Simulation summary

| Compound | Case | Theory | Normal kinetic energy of GeH at 12.97 fs [eV] | Normal kinetic energy of GeH at 25.45 fs [eV] | Normal kinetic energy of GeH at 39.38 fs [eV] | Normal kinetic energy of GeH at 55.92 fs [eV] | Normal kinetic energy of GeH at 76 fs [eV] | Normal kinetic energy of GeH at 97.51 fs [eV] |
|---|---|---|---|---|---|---|---|---|
| H-terminated Ge(100)-(2×1) (one H per dimer atom) | recoil ejection of GeH from the surface, recoil: 8.04 eV to whole GeH, direction: outward normal, Ge-Ge bonds to surface: 3, depth of group's Ge below highest atom: 1.45 Å, cell: 1.28 nm², temperature: 0 K, one trajectory | r2SCAN molecular dynamics | 6.98 | 5.14 | 3.49 | 2.75 | 2.20 | 1.85 |